First-principles data

compound & space group & theory & result \\
\hline
Co2Fe3Cr(PO4)6 & R3 & HSE06 hybrid DFT & theoretical band gap 0.86 eV \\
monoclinic Zr$_5$ScC$_6$ & No. 12 & r2SCAN meta-GGA & incompressibility 217 GPa \\